With DFT-LDA, we obtain for a (100) surface slab of TaW (t ≈ 11 Å, outermost Ta atoms replaced with Nb) a mean nearest-neighbour (NN) spacing of 2.676 Å, an out-of-plane distance between the outermost atoms of 9.483 Å and a minimum distance d_min from a substitution site to any atom in the rest of the slab of 2.699 Å.
With rev-vdW-DF2, we obtain for the (11-20) surface of TaNbN (P3m1) (7.7 Å film) (remark: doubtful: it includes the strain energy of another functional's geometry) a γ_surf of 3.04 J/m2.